Calculated properties

r2SCAN predicts that the Ca-Pd-Zn-Sn compound CaPdZnSn2 [#119] has a ΔEf of -0.49 eV/atom.
r²SCAN+rVV10 predicts that the lanthanum bismuth antimonide La8BiSb5 [#82] has an elastic stiffness C16 of 0.5 GPa.
r2SCAN gives CsMoSbO6 [Ima2] a Mo quadrupolar coupling constant CQ (absolute value) of 7.26 MHz, a position of the highest-frequency peak in the molybdenum NQR spectrum of 2.15 MHz, a Sb-site Vzz of -6.51 ×10²¹ V/m², an EFG asymmetry (Sb) of 0.32, a Sb quadrupolar coupling constant CQ (absolute value) of 85.5 MHz and a position of the highest-frequency peak in the antimony NQR spectrum of 25.2 MHz.
r2SCAN gives the strontium magnesium ruthenium oxide Sr3MgRu2O9 [#14] a dE_g/dP of -6.5 meV/GPa, a computed volume deformation potential of the band gap aV of 1.00 eV, a computed V(∂Eg^dir/∂V) of 1.00 eV, a fractional change in magnetic moment per fractional change in volume of 0.36 and a B of 153 GPa.
r2SCAN predicts that DyAu2Al2 [P4/nmm] has a B0 of 114 GPa.
r2SCAN predicts that the Sc-Mg-Ti compound ScMgTi [#129] has a DOS at EF of 0.77 per eV per atom.
r2SCAN predicts that Mg8RuAu2 [Immm] has a computed E_gap of 0.00 eV.
In the lab, BeF2 (quartz type, P3121) shows a formation enthalpy of -1026.8 kJ/mol (298 K). r2SCAN predicts that the beryllium fluoride BeF2 [#180] has a ΔEf of -3.49 eV/atom.
r2SCAN predicts that the Ru-Zr-Al compound Ru2ZrAl [#123] has a Ru 4d PDOS at EF (states/eV/Ru atom) of 0.56, a Zr 4d PDOS at EF (states/eV/Zr atom) of 0.40 and an Al 3p PDOS at EF (states/eV/Al atom) of 0.25.
r2SCAN gives the Sr-Pt compound SrPt [#63] a mean Bader atomic volume of strontium of 19.5 Å3 and a mean Bader atomic volume of platinum of 33.4 Å3.
r²SCAN+rVV10 gives C7H9FO2 [C2/c] a C–H nearest-neighbor distance of 1.08 angstrom, a C–O nearest-neighbor distance of 1.22 angstrom and a C–F nearest-neighbor distance of 1.40 angstrom.
r2SCAN predicts that the Mg-Pd compound MgPd5 [#12] has a ΔEf of -0.33 eV/atom.
r²SCAN+U gives Li2CuP2O7 [#15] a ΔEf of -2.32 eV/atom.
r²SCAN+rVV10 gives Ga2SbSe4 [#126] a mean Bader atomic volume of gallium of 13.7 Å3, a mean Bader atomic volume of antimony of 28.0 Å3 and a mean Bader atomic volume of selenium of 31.7 Å3.
r²SCAN + SOC gives C17H13NO2 [#4] a valence-band spin-splitting energy of 0.00 meV and a conduction-band spin splitting of 0.00 meV.
r2SCAN gives the sodium silver indium fluoride NaAg2InF8 [#97] a ΔE_hull of 6 meV atom⁻¹, a cohesive energy of 3.46 eV/atom and a crystallographic density Dx of 5.42 g/cc.